Calculated properties

L21 FeCo2Ga; SevenNet-0 (machine-learned potential); bulk modulus B_0 172 GPa
In2Al4As5Bi [P3m1]; PBEsol; bulk modulus B_0 60 GPa
Sc3Ti2N4 [R-3m]; PET-OMAD-S (machine-learned potential); bulk modulus B_0 168 GPa
CaCePd2As2 [Pmma]; PET-OMat-S (machine-learned potential); bulk modulus B_0 79 GPa
Ni2AuAgIn4 [P2/m]; PET-OMat-S (machine-learned potential); bulk modulus B_0 70 GPa
Hf4Ru3Zn [P4/mmm], on the lattice of Hf4Fe3Zn; PBEsol; bulk modulus B_0 251 GPa
Ta3Co5 [Cmmm]; PET-OMat-S (machine-learned potential); bulk modulus B_0 225 GPa
YInOSe2 [P4/nmm]; PBEsol; bulk modulus B_0 77 GPa
Co3Ga2Al2 [R-3m]; PET-OMat-S (machine-learned potential); bulk modulus B_0 142 GPa
RbK2Yb3S6 [C2/m]; SevenNet-l3i5 (machine-learned potential); bulk modulus B_0 32 GPa
Sc2Cu2Al [Immm]; r2SCAN; bulk modulus B_0 98 GPa
HfIrCu [Cmcm]; PBEsol; bulk modulus B_0 201 GPa
SrLa2PbO6 [R-3]; SevenNet-l3i5 (machine-learned potential); bulk modulus B_0 72 GPa
Cu2SnS2Se [Cmc21]; r2SCAN; bulk modulus B_0 69 GPa
CaAuLi3 [I4mm]; r2SCAN; bulk modulus B_0 22 GPa
Sc3Ag2In [P4/mmm]; BEEF-vdW; bulk modulus B_0 71 GPa
Ba6NiAg [P-31c]; PBEsol; bulk modulus B_0 13 GPa
Cr7Pb [I4/mmm]; PBEsol (remark: doubtful); bulk modulus B_0 163 GPa
Mg3CdN2O [P4/mmm]; PBEsol; bulk modulus B_0 119 GPa
Ba5TaSb3O15 [P3m1]; MACE-MPA-0 (machine-learned potential); bulk modulus B_0 107 GPa
NiPtSi4 [P21212], on the lattice of NiPtGe4; MACE-MPA-0 (machine-learned potential); bulk modulus B_0 82 GPa
CoPtRu2Si5 [P3m1]; PET-OMat-S (machine-learned potential); bulk modulus B_0 168 GPa
TaNb3Pd2Si4 [Cm]; PET-OMat-S (machine-learned potential); bulk modulus B_0 191 GPa
BaSrO2 [P4/mmm]; HISS; bulk modulus B_0 88 GPa
SrMg2Au2Al2 [R-3m]; PET-OMat-S (machine-learned potential); bulk modulus B_0 51 GPa
V2NbIr3 [P4/mmm]; HSEsol; bulk modulus B_0 318 GPa
Cs2KIrO6 [Fm-3m]; r2SCAN; bulk modulus B_0 41 GPa
Xe [Fm-3m]; SevenNet-l3i5+D3(BJ) (machine-learned potential); bulk modulus B_0 7 GPa; vs observed: Xe (fcc, Fm-3m): bulk modulus = 3.7 GPa (0 K, adiabatic)
NaMgSbI6 [P312]; SevenNet-l3i5+D3(BJ) (machine-learned potential); bulk modulus B_0 20 GPa
Cu2CdSiS2Se2 [C2]; HSE06; bulk modulus B_0 68 GPa
Ca2In [P-62m]; r2SCAN; bulk modulus B_0 30 GPa
WPt6Ga [P4/mmm]; r2SCAN; bulk modulus B_0 260 GPa